DFT results

Formula; Space group; Method; Result; expt.
SrPdO3; Pbca; r²SCAN+rVV10; "density 6.02 g cm⁻³; E_compound − E_competing phases -16 meV atom⁻¹; atomization energy per atom 4.68 eV atom⁻¹"; -
Os2Ga5Si; Pnnm; r²SCAN; "density 8.95 g cm⁻³; E_compound − E_competing phases 120 meV atom⁻¹; atomization energy per atom 4.58 eV atom⁻¹; electronic density of states at the Fermi level N(EF) 0.55 per eV per atom"; -
LiInHfZrS6; C2/c; r²SCAN+rVV10; "density 4.52 g cm⁻³; atomization energy per atom 5.03 eV atom⁻¹"; -
Ta5SeS; I4mm; r²SCAN+D4; "density 13.39 g cm⁻³; E_compound − E_competing phases 27 meV atom⁻¹; electronic density of states at the Fermi level N(EF) 0.56 per eV per atom"; -
Na4Se2S; P42/mcm; r²SCAN; "density 2.88 g cm⁻³; atomization energy per atom 2.77 eV atom⁻¹"; -
NaIn5Se8; F-43m; r²SCAN+rVV10; "density 5.45 g cm⁻³; E_compound − E_competing phases 28 meV atom⁻¹; atomization energy per atom 3.31 eV atom⁻¹"; -
HfNF; P21/m; r²SCAN+rVV10; "density 9.49 g cm⁻³; atomization energy per atom 7.03 eV atom⁻¹"; -
Hf4TlC2Bi3; Amm2; r²SCAN; "density 11.80 g cm⁻³; E_compound − E_competing phases 76 meV atom⁻¹; atomization energy per atom 5.50 eV atom⁻¹; electronic density of states at the Fermi level N(EF) 0.38 per eV per atom"; -
Na4Ag2MnCl8; P4/nmm; r²SCAN+rVV10; "density 3.20 g cm⁻³; E_compound − E_competing phases 6 meV atom⁻¹; atomization energy per atom 3.31 eV atom⁻¹"; -
SrZr2N3; P-3m1; r²SCAN; "density 6.34 g cm⁻³; E_compound − E_competing phases -9 meV atom⁻¹; atomization energy per atom 6.29 eV atom⁻¹; electronic density of states at the Fermi level N(EF) 0.22 per eV per atom"; -
Hf3GeSi5; Cmcm; GGA-PBEsol; "density 8.57 g cm⁻³; E_compound − E_competing phases 3 meV atom⁻¹; electronic density of states at the Fermi level N(EF) 0.23 per eV per atom"; -
silicon(IV) oxide; C2/m; r²SCAN+rVV10; "density 2.15 g cm⁻³; E_compound − E_competing phases 29 meV atom⁻¹; atomization energy per atom 6.53 eV atom⁻¹"; "SiO2 (low moganite, C2/c): density 2.62 g/cm³ (298 K, crystallographic); SiO2 (phase not stated): cohesive energy 433 kcal/mol"